Simulation summary

Task: estimate the rev-vdW-DF2 result for In4AlGaTe2Se4 in Cm.
Answer: formation energy -0.43 eV/atom

Task: estimate the DFT-PBEsol result for Hg2InSe in C2/m.
Answer: formation energy -0.18 eV/atom

Q: What does DFT-PBEsol give for BaCu2Si in Pmmn?
A: The formation energy is -0.28 eV/atom.

Task: estimate the DFT-HSE06 result for ordered Ga0.8Al0.2P0.2Sb0.8 in R3m (remark: doubtful: it includes the strain energy of another functional's geometry).
Answer: formation energy -0.27 eV/atom

Task: estimate the DFT-PBEsol result for ordered CuAl0.5Ga0.5SeTe in C2.
Answer: formation energy -0.38 eV/atom

Task: estimate the DFT-PBEsol result for ZrNbTiGe2 in Cmmm.
Answer: formation energy -0.74 eV/atom

Task: estimate the DFT-r2SCAN result for Be4CdTe5 in I-4m2.
Answer: formation energy -0.45 eV/atom

Task: estimate the DFT-PBEsol result for La2Co7PtSi2 in C2/m.
Answer: formation energy -0.41 eV/atom

Task: estimate the DFT-PBEsol result for Zn3In2Se6 in R3.
Answer: formation energy -0.59 eV/atom

Q: What does BEEF-vdW give for Ta3Mo in P4/nmm (remark: doubtful: it includes the strain energy of another functional's geometry)?
A: The formation energy is -0.10 eV/atom.

Q: What does DFT (LDA) give for a 2D sheet of HgPF6Br in P1 (1 layer thick) (remark: doubtful: it includes the strain energy of another functional's geometry)?
A: The formation energy is -2.23 eV/atom.

Q: What does MACE-MPA-0+D3(BJ) (machine-learned potential) give for InGeTe3 in R-3?
A: The formation energy is -0.17 eV/atom.

Q: What does DFT-PBEsol give for SnPb5SeS5 in Pm?
A: The formation energy is -0.53 eV/atom.

Task: estimate the DFT (LDA) result for Zr4AsS5 in C2/m (remark: doubtful: it includes the strain energy of another functional's geometry).
Answer: formation energy -1.66 eV/atom

Task: estimate the MACE-MPA-0 (machine-learned potential) result for Mg6ZnO7 in I4/mmm.
Answer: formation energy -2.63 eV/atom

Q: What does DFT-PBEsol give for Zr3CP in Cmcm?
A: The formation energy is -1.16 eV/atom.

Task: estimate the SG4 result for Hf2Sn3Se10 in C2/m (remark: doubtful: it includes the strain energy of another functional's geometry).
Answer: formation energy -0.68 eV/atom

Task: estimate the DFT-HSE06 result for Sc5SiSe3S in Cm.
Answer: formation energy -1.68 eV/atom

Q: What does mBEEF give for SrAgCu in P-6m2 (remark: doubtful: it includes the strain energy of another functional's geometry)?
A: The formation energy is -0.22 eV/atom.

Q: What does DFT (LDA) give for Y3MnAl3Ge2 in P-62m?
A: The formation energy is -0.69 eV/atom.

Q: What does DFT-HSE06 give for ordered Mg0.5Hg0.25Zn0.25S in I-42m?
A: The formation energy is -1.09 eV/atom.

Task: estimate the BLYP result for MgScRhPd in F-43m (remark: doubtful: it includes the strain energy of another functional's geometry).
Answer: formation energy -0.91 eV/atom

Task: estimate the PET-OMat-S (machine-learned potential) result for ErCu2Si2 in I4/mmm.
Answer: formation energy -0.58 eV/atom

Q: What does vdW-DF3-opt2 give for Ca2Pt2Pd2P3 in I-4m2 (remark: doubtful: it includes the strain energy of another functional's geometry)?
A: The formation energy is -0.97 eV/atom.

Q: What does DFT-r2SCAN give for MgBe7C4 in P-43m?
A: The formation energy is -0.10 eV/atom.

Task: estimate the BEEF-vdW result for CuAg2TaSSe3 in Cm.
Answer: formation energy -0.48 eV/atom

Q: What does vdW-DF3-opt2 give for Sb2S2Te in R3m?
A: The formation energy is -0.28 eV/atom.

Q: What does optB88-vdW give for KTlCdSnTe4 in I222 (remark: doubtful: it includes the strain energy of another functional's geometry)?
A: The formation energy is -0.50 eV/atom.

Q: What does PET-OMat-S (machine-learned potential) give for LaGa3 in C2/m?
A: The formation energy is -0.60 eV/atom.

Task: estimate the DFT-r2SCAN result for Mo4GaGeC2 in P-6m2.
Answer: formation energy -0.12 eV/atom

Q: What does DFT-r2SCAN give for Nb3MoAl2C2 in P3m1?
A: The formation energy is -0.52 eV/atom.

Q: What does SevenNet-l3i5 (machine-learned potential) give for α-CdP2?
A: The formation energy is -0.15 eV/atom.